## Zr3Ta3Ir2 in R32
DFT (LDA) results
density of states within about 0.4 eV of the Fermi level: 0.835 states/eV per atom